DFT results

Formula  System  Method  Remark  Initial-state Ga 1s binding-energy shift (relative to its element's mean in the defect-free film) [eV]  Initial-state Ga 1s binding-energy shift (relative to the same atom without the defect) [eV]
non-crystalline InGaZnO4  Ga atom (bonded to 4 O; 2.41 Å from the defect) at interstitial H (charge +1; as a hydroxyl; nearest metals Ga at 2.3 Å, Ga at 2.4 Å, Zn at 2.6 Å, Zn at 2.6 Å and Ga at 2.9 Å)  r2SCAN meta-GGA  not checked against measurements; a learned potential made the glass; without the cell's charged background, about 0.2 eV higher per unit of positive charge; with the core hole its sign may differ  -0.20  0.22